{"compound": "gaseous ReOF", "system": "name: fluorooxorhenium", "method": "binary-encounter-Bethe (BEB) theory on Hartree-Fock orbitals with an ωB97M-V threshold", "remark": "not checked against measurements; Hartree-Fock's electronic state may differ from DFT's", "Maxwellian electron-impact ionization rate coefficient at T_e = 2 eV [m³/s]": 1.6e-16, "Maxwellian electron-impact ionization rate coefficient at T_e = 3 eV [m³/s]": 1.3e-15, "Maxwellian electron-impact ionization rate coefficient at T_e = 5 eV [m³/s]": 8.1e-15, "Maxwellian electron-impact ionization rate coefficient at T_e = 10 eV [m³/s]": 4.3e-14}
{"compound": "gaseous Ru(EtCp)Et", "system": "name: ethyl(ethylcyclopentadienyl)ruthenium", "method": "binary-encounter-Bethe (BEB) theory on Hartree-Fock orbitals with an ωB97M-V threshold", "remark": "not checked against measurements; Hartree-Fock's electronic state may differ from DFT's", "Maxwellian electron-impact ionization rate coefficient at T_e = 2 eV [m³/s]": 1.6e-15, "Maxwellian electron-impact ionization rate coefficient at T_e = 3 eV [m³/s]": 8.8e-15, "Maxwellian electron-impact ionization rate coefficient at T_e = 5 eV [m³/s]": 4.5e-14, "Maxwellian electron-impact ionization rate coefficient at T_e = 10 eV [m³/s]": 2.1e-13}
{"compound": "gaseous Sb(OEt)", "system": "name: ethoxoantimony", "method": "binary-encounter-Bethe (BEB) theory on Hartree-Fock orbitals with an ωB97M-V threshold", "remark": "not checked against measurements", "Maxwellian electron-impact ionization rate coefficient at T_e = 2 eV [m³/s]": 6.6e-16, "Maxwellian electron-impact ionization rate coefficient at T_e = 3 eV [m³/s]": 3.9e-15, "Maxwellian electron-impact ionization rate coefficient at T_e = 5 eV [m³/s]": 2e-14, "Maxwellian electron-impact ionization rate coefficient at T_e = 10 eV [m³/s]": 8.8e-14}
{"compound": "gaseous SbH2(SiH3)", "system": "name: dihydrido(silyl)antimony", "method": "binary-encounter-Bethe (BEB) theory on Hartree-Fock orbitals with an ωB97M-V threshold", "remark": "not checked against measurements", "Maxwellian electron-impact ionization rate coefficient at T_e = 2 eV [m³/s]": 4.6e-16, "Maxwellian electron-impact ionization rate coefficient at T_e = 3 eV [m³/s]": 3.3e-15, "Maxwellian electron-impact ionization rate coefficient at T_e = 5 eV [m³/s]": 1.9e-14, "Maxwellian electron-impact ionization rate coefficient at T_e = 10 eV [m³/s]": 8.7e-14}